Simulation summary

Calculations on In0.125Al0.875N/Al0.3125Ga0.6875N on GaN(0001) with HSE06+SOC (remark: this method failed a lab check: barrier for holes) yield a ΔEv (In0.125Al0.875N relative to Al0.3125Ga0.6875N) of -0.228 eV.